Computed values

## α-Al$_2$O$_3$ (R$\bar{3}$c, rhombohedral), Cl incorporated on the O sublattice paired with Ga incorporated on the Al sublattice, charge +2, spin 1/2, about C1 symmetry, nucleus: Cl with 3 Al at 2.14 to 2.27 Å and 1 Ga at 2.33 Å, part of the defect, 2.76 Å from the atom with the most spin
PBEsol on HSE06 geometries results
quadrupole coupling eQVzz/h of ³⁵Cl: 13.8 MHz
net spin on the atom (in its Voronoi cell): 0.009 electrons